First-principles data

When CuTiPS5 (P-1) is calculated with a photodiode's simulation (drift-diffusion, with HSE06's gap and AMSET on r2SCAN's bands), the photodiode f_3dB is 2.17 GHz, the bandwidth × quantum efficiency is 2.17 GHz, the saturation current density J_sat is 133.1 A/cm² and the QE at 213 nm is 100 %.

We ran a photodiode's simulation (drift-diffusion, with HSE06's gap and AMSET on r2SCAN's bands) on Pb₂O(SeO₄) (C2/m) (remark: for evenly absorbed light, since the calculation absorbs none) and found that its photodiode f_3dB is 2.29 GHz and its saturation current density J_sat is 2735.9 A/cm².

We ran a photodiode's simulation (drift-diffusion from r2SCAN and HSE06, with an input set by hand) on Ag₂InGaO₄ (C2/m) (wavelength: 355, thickness: 2000, diameter: 80, bias: 5, gap: HSE06, bands: semilocal, hole mobility: 12) (remark: with an input set by hand) and found that its photodiode f_3dB is 2.77 GHz, its QE at 355 nm is 89 %, its bandwidth × quantum efficiency is 2.47 GHz and its saturation current density J_sat is 379.9 A/cm².

When MgAl₂O₄ spinel (Fd-3m) is calculated with a photodiode's simulation (drift-diffusion, with HSE06's gap and AMSET on r2SCAN's bands) (remark: for evenly absorbed light, since the calculation absorbs none), the photodiode f_3dB is 1.80 GHz and the saturation current density J_sat is 393.1 A/cm².

When Ag₂In₂TeS₃ (C2) is calculated with a photodiode's simulation (drift-diffusion, with HSE06's gap and carriers and r2SCAN+rVV10's spectrum), the photodiode f_3dB is 12.73 GHz, the bandwidth × quantum efficiency is 2.93 GHz and the saturation current density J_sat is 3399.5 A/cm².

When wurtzite-derived Zn₃MoN₄ (wavelength: 355, thickness: 2000, diameter: 50, bias: 3, gap: HSE06, bands: semilocal, shift: -0.79) is calculated with a photodiode's simulation (drift-diffusion from r2SCAN and HSE06, with an input set by hand) (remark: with an input set by hand), the photodiode f_3dB is 1.36 GHz, the QE at 355 nm is 100 %, the bandwidth × quantum efficiency is 1.36 GHz and the saturation current density J_sat is 92.5 A/cm².

When Nb₃SBr₆Cl (P3m1) is calculated with a photodiode's simulation (drift-diffusion, with HSE06's gap and AMSET on r2SCAN's bands), the photodiode f_3dB is 0.16 GHz, the bandwidth × quantum efficiency is 0.16 GHz, the saturation current density J_sat is 5.3 A/cm² and the QE at 355 nm is 100 %.

When Ba₃Sc₂O₅I₂ (I4/mmm) is calculated with a photodiode's simulation (drift-diffusion, with HSE06's gap and AMSET on r2SCAN's bands), the photodiode f_3dB is 1.58 GHz, the bandwidth × quantum efficiency is 1.58 GHz, the saturation current density J_sat is 188.9 A/cm² and the QE at 193 nm is 100 %.